DFT results

cerium ruthenium bismuth oxide (Ce2RuBiO6) (P4/mmm, #123) | GGA-PBEsol (remark: doubtful) | average volume per atom 14.1 A^3/atom
WReSSe3 (P3m1) | LDA | net spin moment 0.00 μB/atom
MoSe3 (P21/m) | rVV10 | lowest zone-centre optic mode frequency (negative when imaginary) 45.93 1/cm
Mg-Ag compound MgAg2 (Immm, #71) | LDA | average volume per atom 16.6 A^3/atom
tin silicide (Sn9Si7) (Cmm2, #35) | GGA-PBEsol | lattice constant a 8.540 Å | unit-cell edge length b 8.542 Å | c lattice constant 12.13 Å | density ρ 4.749 g/cm^3 | mean distance to the closest neighbouring atom 2.561 Å | min. Sn–1NN distance 2.581 Å
PbSiAs2 (R3m), +1.5% biaxial strain in the (0001) plane | HSE06 (remark: doubtful: the step to a band edge, which was taken from another method's bands, may not hold here) | theoretical lowest direct band-gap energy E_dir 0.461 eV
gallium aluminum nitride (GaAl3N4) (P3m1, #156), -0.5% equibiaxial strain in (0001) | GGA-PBEsol | lowest zone-centre optic mode frequency (negative when imaginary) 128.5 1/cm | average high-frequency dielectric constant 4.822
Mn3Pd4O6F6 (I-43m, #217) | PBE+U | average volume per atom 15.4 A^3/atom